zirconium germanate in #166, +2.4% shear deformation between [1-100] and [0001] by LDA (remark: doubtful) => harmonic mean of the directional hole effective masses 2.381 m_e
Al5InGa2Sb2As6 in #6 by PBE+D4 => harmonic mean of the directional hole effective masses 0.292 m_e
Ti3SnO8 in #12, (001) plane strained biaxially by +2.4% by LDA => harmonic mean of the directional hole effective masses 2.469 m_e, elastic strain energy 11.04 meV atom⁻¹, half-trace of the in-plane stress tensor (compression negative) 7.272 GPa
germanium nitride in #159, (10-10) plane strained biaxially by -2% by GGA-PBEsol (remark: doubtful) => harmonic mean of the directional hole effective masses 1.303 m_e
Sc2PbZrO6 in Pmn21 by GGA-PBE => harmonic mean of the directional hole effective masses 1.954 m_e
In2Ga2SSe3 in #160 by PBE+D3(BJ) => harmonic mean of the directional hole effective masses 0.157 m_e
NaAuRe2O8 in I-4 by GGA-PBE => harmonic mean of the directional hole effective masses 4.236 m_e
BaSrHfZrO6 in #10, 6 GPa by r²SCAN => harmonic mean of the directional hole effective masses 1.249 m_e
anti-K2NiF4-type Sr4Sb2O by GGA-PBEsol => harmonic mean of the directional hole effective masses 0.260 m_e, polycrystalline shear modulus in the Voigt-Reuss-Hill approximation 29.77 GPa, polycrystalline Young's modulus (Hill) 73.24 GPa, stiffness matrix element C11 95.05 GPa, stiffness matrix element C12 21.45 GPa
RbLiF2 in #15, under uniaxial strain of +1% in the [100] direction by GGA-PBE (remark: doubtful) => harmonic mean of the directional hole effective masses 6.993 m_e
YIn2Al2N5 in #8, under uniaxial strain of -2% in the [010] direction by GGA-PBE => harmonic mean of the directional hole effective masses 1.275 m_e, elastic strain energy 3.415 meV atom⁻¹, uniaxial normal stress (compression negative) -3.802 GPa
CsInS2 in I4/mcm by WC => harmonic mean of the directional hole effective masses 0.683 m_e